{"compound": "RhCo2Pt", "space_group": "I-4m2, No. 119", "method": "SevenNet-0 (machine-learned potential)", "ΔH_f [eV atom⁻¹]": 0.0}
{"compound": "Pb7S3Se4", "space_group": "Cm, No. 8", "system": "neutral Se-on-S antisite (site 2 of 3), 42-atom cell, from the pure elements", "method": "SCAN+rVV10", "remark": "doubtful: it includes the strain energy of another functional's geometry", "formation enthalpy [eV]": 0.1}
{"compound": "In6P2As3Sb", "space_group": "C2", "method": "HSE", "theoretical largest energy gap near the Fermi level [eV]": 0.561, "theoretical electronic gap between occupied and empty levels [eV]": 0.561}
{"compound": "Sc2BiSbTe6", "space_group": "Pm, No. 6", "method": "rVV10", "remark": "doubtful", "conduction-band effective mass [m_e]": 0.69}
{"compound": "InSbS", "space_group": "C2/m, No. 12", "system": "two-dimensional (2D) nanosheet, 2 layers", "method": "optB86b-vdW", "theoretical band-gap energy [eV]": 1.4}
{"compound": "MgAg2SnSe4", "space_group": "I-4, No. 82", "system": "Ga-on-Sn substitution, 1 in 4", "method": "GGA-PBEsol", "theoretical largest energy gap near the Fermi level [eV]": 0.275, "theoretical electronic gap between occupied and empty levels [eV]": 0.000}
{"compound": "KInW2O8", "space_group": "P-3m1, No. 164", "system": "neutral O vacancy defect (3-fold site), 36-atom cell, from the pure elements", "method": "r²SCAN", "formation enthalpy [eV]": 4.7}
{"compound": "NiAu", "system": "(001) surface slab, about 14 Å thick", "method": "r²SCAN", "DOS near E_F (about ±0.2 eV) [states/eV per atom]": 0.754, "spin polarization ratio near the Fermi energy [%]": -58.56, "maximum local spin moment [μB]": 0.743}